Simulation summary

r²SCAN ΔSCF on r²SCAN+rVV10 geometries run on amorphous Al2O3 with 7.2 OH groups/nm², O atom (bonded to C, and to Al of the surface) of intact adsorbed MeCHO, coverage = 0.90/nm2 (remark: one small patch, and a learned potential made the glass; the surface is metastable, as it has a lower form; at best metastable, as a reacted form is lower) finished: O 1s initial-state shift vs. the substrate line = 2.46 eV
PBEsol ΔSCF on HSE06 geometries run on amorphous SiO2 capped with amorphous HfO2, O atom (bonded to 3 Hf at 2.04 to 2.09 Å; 2.2 Å from the defect's centre; 5.2 Å into the amorphous HfO2 from the interface) at an O vacancy (charge +1; spin moment 1 μB; 5.5 Å into the amorphous HfO2 from the interface) in a stack (remark: atoms' shifts narrowly missed their lab check; one small model of the interface) finished: ΔE_init(O 1s) relative to the mean binding energy inside defect-free a-HfO2 = 0.23 eV, final-state relaxation component of the oxygen 1s photoemission shift from the average line inside the amorphous HfO2 before the defect is introduced = -0.06 eV
r²SCAN ΔSCF on r²SCAN+rVV10 geometries run on (101)-oriented α-cristobalite SiO2 with a single-silanol surface concentration of 4.9 × 10¹⁴ cm⁻², O atom (in C9H24HfN3O3; bonded to O and C; accepting 2 H bonds from O) of the adsorbed product of the step O-Hf(NEtMe)3* + O3 → O-Hf(NEtMe)2(NMeCHMe-OOOH)* (earlier: Hf(NEtMe)4 binds at O-H and loses NEtMe as HNEtMe), coverage = 0.61/nm2 (remark: its lab check passed, but had no case like this; the product may have lower forms) finished: O 1s initial-state shift vs. the substrate line = 1.64 eV
r²SCAN ΔSCF on r²SCAN+rVV10 geometries run on Si(100)-(2×1), with one F on each dimer atom, O atom (in CO; bonded to C) of reacted CO (inserted into a surface Si-Si bond), coverage 0.85 per nm² (remark: not checked against measurements; other products may be lower) finished: O 1s initial-state shift vs. C-bound O in CO(g) = -0.86 eV